First-principles data

Zr segregated at the Σ5 (210)[001] symmetric tilt grain boundary in bcc Mo, 1 solute atom per 0.89 nm² by GGA-PBEsol (remark: only its sign in r2SCAN was checked against measurements) -> Δ(2γ_int) per solute atom in the Rice-Wang model, solute in the as-cleaved position (negative = embrittling) -0.37 eV
the gas-phase reaction Zr(vinyl)4 → Zr(vinyl)3 + vinyl by a collision-limit estimate on r2SCAN-D4//PBE0-D3(BJ) (remark: not checked against measurements) -> log₁₀ of the upper-bound high-pressure-limit rate coefficient in s⁻¹ at 200 °C -13.3, log₁₀ of the upper-bound high-pressure-limit rate coefficient in s⁻¹ at 300 °C -7.7, log₁₀ of the upper-bound high-pressure-limit rate coefficient in s⁻¹ at 400 °C -3.7
polar orthorhombic (Pca21) ZrO$_{2}$ with Sb on 18.8% of the cation sites and compensating vacancies on 4.69% of the O sites, σ = 0, single SQS configuration, Zr$_{26}$Sb$_{6}$O$_{61}$ by HSE (remark: not checked against measurements) -> direction-averaged optical permittivity 4.88
formation of W(SiH$_{3}$O)(OH)Cl$_{2}$ from WO$_{2}$Cl$_{2}$ and SiH$_{4}$ via gas-phase addition by ωB97M-V//ωB97X-D3(BJ) -> Eckart tunnelling correction κ at 100 °C for the highest transition state in the singlet channel 4.1, Eckart tunnelling correction κ at 200 °C for the highest transition state in the singlet channel 2.2, Eckart tunnelling correction κ at 300 °C for the highest transition state in the singlet channel 1.7, Eckart tunnelling correction κ at 400 °C for the highest transition state in the singlet channel 1.4
Ni1 Si2 in Fm$\bar{3}$m, cubic, Ta$_\text{Ni}$ defect by GGA-PBEsol (remark: not checked against measurements) -> relaxation volume 13.6 Å^3, dE_f/dε for biaxial strain in the (001) plane, tension positive -78 meV/%, ∂E$_{form}$/∂ε for [100] uniaxial loading with free lateral relaxation, tensile strain positive -23 meV/%
amorphous In-Ga-Zn oxide (In:Ga:Zn = 2:1:3), O atom (bonded to 2 In, 1 Ga and 1 Zn; 3.47 Å from the defect) at an O vacancy holding two H (charge +2; as one H on metal and a hydroxyl; the missing O was bonded to 1 In and 3 Zn; nearest metals Zn at 1.7 Å, Zn at 2.2 Å, Zn at 2.2 Å, In at 2.5 Å and Zn at 3.0 Å) by r²SCAN (remark: such values missed their lab check; a learned potential made the glass) -> ¹⁷O QCC (C_Q) -2.71 MHz, electric-field-gradient (EFG) asymmetry η 0.87
amorphous Si$_{2}$N$_{2}$O substrate exposing 1.7 NH$_{2}$, 3.4 OH and 3.4 NH sites per square nanometer, reaction N-H* + GeH4 → N-GeH3* + H2, 1.18 nm² supercell, gas pressure 10 Pa by transition-state theory on ωB97M-V//r2SCAN+rVV10 (remark: r2SCAN+rVV10 missed its lab check on sticking probabilities; its edge-sharing tetrahedra may be unusually reactive; one patch of a glass that a learned potential made; the slab has a lower form; with estimated vibrations) -> log10 of the net rate per site in s⁻¹ at 150 °C, ignoring competing reactions -19.0, log10 of the net rate per site in s⁻¹ at 250 °C, ignoring competing reactions -15.2, log10 of the net rate per site in s⁻¹ at 350 °C, ignoring competing reactions -12.7, log10 of the net rate per site in s⁻¹ at 450 °C, ignoring competing reactions -10.8
baddeleyite-type HfO$_{2}$, (Sc$_\text{Hf}$ + H$_\text{i}$) complex, total magnetic moment 1 μB for q = -1 and 0 μB for q = -2 by DD-r2SCAN (remark: one charge is never the lowest (negative U); the pair isn't bound at some charges; such values missed their lab check) -> relaxation energy in charge state -1, from the equilibrium geometry of charge state -2 1.81 eV, relaxation energy in charge state -2, from the equilibrium geometry of charge state -1 3.39 eV
gas-phase reaction V(iBu)4 → V(iBu)3 + iBu by ωB97M-V//PBE0-D3(BJ) -> ΔH$_{diss}$(298 K) of the bond 180.9 kJ mol⁻¹, reaction Gibbs energy, Δ$_{r}$G, at T = 298 K and p = 1 bar 123 kJ mol⁻¹, reaction Gibbs energy, Δ$_{r}$G, at T = 500 K and p = 1 bar 81 kJ mol⁻¹, reaction Gibbs energy, Δ$_{r}$G, at T = 700 K and p = 1 bar 39 kJ mol⁻¹
Ga1 In1 O4 Zn1 in R3m, rhombohedral, Li$_\text{In}$ defect, modeled as ordered, 1 x 10^20 defects per cm^3 of charge -2, ignoring phonon scattering by free carriers, mean over all directions by r2SCAN + T-matrix and Boltzmann transport (remark: this method missed its lab check on dopants that give free carriers; the defect's scattering is probably a little low; the real, disordered material conducts heat much less well; rough, as an atom is too loosely held to be harmonic) -> k$_{L}$ (T = 200 K) 30.4 W/m·K, k$_{L}$ (T = 400 K) 14.4 W/m·K, k$_{L}$ (T = 600 K) 9.60 W/m·K
4H-SiC in P63mc, As migration by the vacancy mechanism, path: the lowest for long-range travel within one plane, on Si's site, paired with a vacancy of Si, charge -2 by DD-r2SCAN (remark: not checked against measurements) -> migration barrier 3.10 eV
Au in Fm-3m, O migration by the interstitial mechanism by RPBE on rescaled r2SCAN geometries (remark: the same calculation in r2SCAN missed its lab check on diffusivities) -> classical energy barrier to three-dimensional migration (no ZPE) 0.52 eV, energy barrier to diffusion in 3D with zero-point vibrational energy from r2SCAN 0.49 eV